compound; symmetry; functional; remark; E_mix (ref. LaVO4 and ScVO4, both I41/amd) [meV atom⁻¹]
LaScV2O8; I-4m2; HSE06; doubtful: it includes the strain energy of another functional's geometry; 63.55